{"compound": "gas-phase dissociation RuMeCl → RuMe + Cl", "method": "CCSD(T)//ωB97X-D3(BJ)", "remark": "not checked against measurements; a ground state's spin is unsure", "bond dissociation energy at 0 K [eV]": 3.75}
{"compound": "cubic scandium oxide", "system": "Hᵢ–F_O complex, charge 0, atom: F with 4 Sc at 2.16 to 2.47 Å and 5 O at 2.68 to 2.76 Å, part of the defect", "method": "PBEsol ΔSCF on r²SCAN geometries", "remark": "such values missed their lab check, which had only other elements", "core-level F 1s binding-energy shift (relative to F on O's site at charge +1) [eV]": -0.50}
{"compound": "wurtzite-type GaN with charge-balanced vacancy concentrations of 4.17% on the cation sublattice and 4.17% on the N sublattice", "system": "stress-free, Ga46N46 cell, single domain", "method": "DFT (LDA)", "remark": "not checked against measurements", "piezoelectric constant d33 [pm/V]": 2.9, "piezoelectric constant d31 [pm/V]": -2.3, "piezoelectric constant d15 [pm/V]": -4.1, "piezoelectric constant d33,f of a clamped film (along c) [pm/V]": 1.69}
{"compound": "amorphous indium zinc oxide with an atomic In:Zn ratio of 1:1", "system": "O atom (neighbours Zn at 1.92 Å (which has 4 O), In at 2.20 Å (6 O), In at 2.24 Å (6 O), In at 2.24 Å (6 O); 2.43 Å from the defect) at interstitial H (charge 0; as H on metal; nearest metals Zn at 1.8 Å, Zn at 1.8 Å, In at 3.6 Å, In at 3.6 Å and Zn at 3.6 Å)", "method": "HSE06 on r²SCAN geometries", "remark": "a learned potential made the glass; this form is never the stable one in HSE06", "isotropic ¹⁷O hyperfine coupling [MHz]": -39.7, "principal ¹⁷O hyperfine value (smallest in size) [MHz]": -22.3, "principal ¹⁷O hyperfine value (middle in size) [MHz]": -22.5, "principal ¹⁷O hyperfine value (largest in size) [MHz]": -74.4}
{"compound": "Mo atom occupying an Cu site in amorphous Cu₅₀Zr₅₀", "system": "mean over sites", "method": "RPBE on r²SCAN geometries", "remark": "the same calculation in r2SCAN missed its lab check; a learned potential made the glass; some hops end in hardly any well; some hops differ from the host atom's; only 1 site gave a value; sites were chosen for an easy hop of the host's atom", "activation energy of the vacancy hop relative to Cu's own (barrier difference less binding) [eV]": -0.39}
{"compound": "InGaZnO₄ in non-crystalline form", "system": "reaction Zn-O + H2O → Zn-OH + H-O of one molecule with one Zn-O bond, mean over 3 typical bonds", "method": "PBE0-D3(BJ) on r²SCAN+rVV10 geometries", "remark": "the same calculation in r2SCAN+rVV10 missed its lab check on reaction energies; a learned potential made the glass; the search is unsure in glasses with a metal; many such bonds gave no path; at some sites the attacked bond doesn't fully break; at some sites it includes a lasting rearrangement of the glass", "reaction energy (from the free gas and the empty glass, negative if favourable) [eV]": 0.79}
{"compound": "non-crystalline SiO₂ with 4.1 surface OH groups per square nanometer", "system": "reaction AlMe2(OiPr) → AlC4H10O* + CH3* (AlMe2(OiPr) = isopropoxodimethylaluminium), 1.45 nm² cell", "method": "r²SCAN+rVV10", "remark": "this method missed its lab check on barriers; one patch of a glass that a learned potential made; the adsorbed and transition states count from slightly different forms of the surface; the slab has a lower form", "activation barrier (from the adsorbed state) [eV]": 3.58}
{"compound": "EtSH adsorbed on a free monolayer of h-BN", "system": "coverage 0.74 per nm², intact", "method": "r²SCAN+rVV10", "remark": "not checked against measurements", "adsorption energy (negative if bound) [eV]": -0.31}
{"compound": "polar orthorhombic (Pca21) Hf0.5Zr0.5O2 with Ca on 3.12% of the cation sites and compensating vacancies on 1.56% of the O sites", "system": "clamped to the polar phase's (111) plane at 0% biaxial strain, in its own lowest orientation, one quasi-random Zr16Hf15CaO63 cell", "method": "r²SCAN+rVV10", "effective coordination number of Ca": 6.0, "mean bond length of Ca [Å]": 2.299, "effective coordination number of Hf": 6.7, "mean bond length of Hf [Å]": 2.129, "effective coordination number of Zr": 6.6, "mean bond length of Zr [Å]": 2.143}
{"compound": "gaseous GeF2Br", "system": "name: bromodifluorogermyl radical", "method": "ωB97M-V without VV10//ωB97X-D3(BJ)", "dipole moment [D]": 2.04}
{"compound": "amorphous In-Ga-Zn oxide (In:Ga:Zn = 1:3:6)", "system": "O atom (bonded to 3 Zn; 3.06 Å from the defect) at an O vacancy holding one H (charge +1; as H on metal; the missing O was bonded to 1 Ga and 3 Zn; nearest metals Zn at 1.7 Å, Zn at 1.9 Å, Zn at 2.2 Å, Ga at 2.9 Å and Zn at 2.9 Å)", "method": "HSE06 on r²SCAN geometries", "remark": "such values missed their lab check; a learned potential made the glass", "quadrupole coupling C_Q of ¹⁷O [MHz]": 4.93}
{"compound": "Ir (iridium)", "space_group": "No. 225", "system": "B atoms dispersed at random in the lattice interstices, 2.9 per 100 lattice sites", "method": "LDA on PBEsol geometries", "density of states at the Fermi level [states/(eV atom)]": 0.89}
{"compound": "polar orthorhombic (Pca21) Hf0.5Zr0.5O2 with Sc on 6.25% of the cation sites and compensating vacancies on 1.56% of the O sites", "system": "(111) film at 0% biaxial strain, one quasi-random Hf15Zr15Sc2O63 cell, uniform polarization reversal with the polar and spacer layers swapping roles", "method": "r²SCAN+rVV10", "remark": "this method missed its lab check; real films switch at far lower fields", "intrinsic coercive field from the path's steepest slope (forward) [MV/cm]": 11.8, "intrinsic coercive field from the path's steepest slope (backward) [MV/cm]": 11.4}
{"compound": "amorphous In-Zn oxide (In:Zn = 5:1)", "system": "In atom (neighbours O at 2.05, 2.21, 2.23, 2.23, 2.33 and 2.52 Å; nearest metal In at 3.11 Å; 6.82 Å from the defect) at an O vacancy holding one H (charge 0; as H on metal; the missing O was bonded to 3 In and 1 Zn; nearest metals Zn at 2.1 Å, In at 2.1 Å, In at 2.2 Å, In at 2.4 Å and In at 3.4 Å)", "method": "DFT (r2SCAN)", "remark": "a learned potential made the glass; it may ionize in a larger cell; this form is never the stable one in HSE06", "net s spin on the atom (in its PAW sphere) [electrons]": 0.002, "net p spin on the atom (in its PAW sphere) [electrons]": 0.001, "net d spin on the atom (in its PAW sphere) [electrons]": 0.001}
{"compound": "one N2 molecule on free-standing monolayer 1H-MoS2 with one S vacancy in the upper face", "system": "chemisorbed", "method": "RPBE-D3(0) on r²SCAN+rVV10 geometries", "remark": "one such state, which may not be the lowest", "net spin moment [μB]": 2}
{"compound": "γ-TiAl(110) slab with one As-for-Al substitution in the top atomic layer of its Al-terminated surface", "system": "indices of the four-atom cell", "method": "r²SCAN+rVV10 on rescaled rev-vdW-DF2 geometries", "remark": "the same calculation in rev-vdW-DF2 missed its lab check on pure metals; the slab may have a lower magnetic state", "substitution energy (As taken from gaseous AsH3 minus 3/2 H2, Al returned to solid Al) [eV]": -1.92, "segregation energy (from the like site 5.5 Å deep, negative if this site is favored) [eV]": -0.93}
{"compound": "bare (110) face of tungsten", "system": "reaction Mo(C6H6)2 → C12H11Mo* + H* (by C-H scission) at a full inhibitor layer of (dimethylamino)trimethylsilane (bound by SiMe3(NMe2) → SiC5H14N* + ½ H2; 2.0 per nm²), 1.48 nm² cell, gas at 10 Pa", "method": "transition-state theory on r²SCAN+rVV10", "remark": "not checked against measurements; the inhibitors move aside, over an unknown barrier; with estimated vibrations", "Arrhenius activation energy of the reaction from the adsorbed state (250 °C) [eV]": 1.24, "log10 of the prefactor of the reaction from the adsorbed state in s⁻¹ (250 °C)": 11.9, "log10 of the rate constant of the reaction from the adsorbed state in s⁻¹ (250 °C)": 0.0}
{"compound": "gas-phase dissociative ionization e⁻ + RuMeCl → RuMe + Cl⁺ + 2 e⁻", "method": "PBE0-D3(BJ)//ωB97X-D3(BJ)", "remark": "not checked against measurements; a ground state's spin is unsure", "thermochemical threshold energy at 0 K [eV]": 16.67}
{"compound": "Al(N(CH3)2)2(Me-amd) adsorbed on Al-terminated θ-CuAl2(001)", "system": "Me-amd: N,N'-dimethylacetamidinate", "method": "rev-vdW-DF2", "remark": "this method missed its lab check on binding energies", "harmonic free energy of adsorption at 10 Pa (200 °C) [eV]": -0.61, "harmonic free energy of adsorption at 10 Pa (300 °C) [eV]": -0.20, "harmonic free energy of adsorption at 10 Pa (400 °C) [eV]": 0.21}
{"compound": "amorphous SiOCN with 11% H (modelled as Si40O40N18C10H14)", "system": "one HF molecule, at one cell's bottleneck, centred 2.16 Å from the nearest atom of the undisturbed glass, closest contact H to N 2.16 Å", "method": "r²SCAN on r²SCAN+rVV10 geometries", "remark": "not checked against measurements; the glass is a bond-switching model; for the intact gas, which may also react with the glass; the gas only turns or shifts at the saddle", "barrier to permeation (highest point of the easiest path through the glass, relative to the free gas) [eV]": 0.12, "barrier to diffusion (highest point of the easiest path through the glass, relative to the lowest site) [eV]": 0.75}
{"compound": "gaseous AlH(NiPr2)", "system": "name: (diisopropylamido)hydridoaluminium", "method": "ωB97M-V//ωB97X-D3(BJ)", "change in the cation's energy on relaxing from the neutral's geometry [eV]": -1.37, "change in the anion's energy on relaxing from the neutral's geometry [eV]": -0.47}
{"compound": "[RhCl₅(H₂O)]2− in water", "system": "octahedral, singlet", "method": "ωB97M-V/SMD//B3LYP-D4 with 12 explicit outer waters", "total intrinsic atomic orbital charge on the outer waters [e]": -0.32}
{"compound": "zinc blende GaN with Sb on 8.33% of the cation sites", "system": "stress-free, one quasi-random Ga44Sb4N48 cell", "method": "DFT (r2SCAN)", "remark": "not checked against measurements", "lattice constant a [Å]": 4.554}
{"compound": "Si(100)-(2×1):H with H–Si–Si–H dimers", "system": "C atom (in C6H18N3Sn; bonded to 3 H and N; one of 6 alike) of the adsorbed product of the step Si-H* + Sn(NMe2)4 → Si-Sn(NMe2)3* + HNMe2, coverage 0.85 per nm²", "method": "r²SCAN on r²SCAN+rVV10 geometries", "remark": "the product may have lower forms", "Bader charge of C (ground state) [e]": 0.42, "Bader charge of C (with the core hole, counting its charge) [e]": -0.77, "adsorbate's gain of Bader electrons with the core hole (which overstates the charge transfer)": 0.25, "range of the initial-state C 1s shifts over the like atoms (highest less lowest) [eV]": 0.14}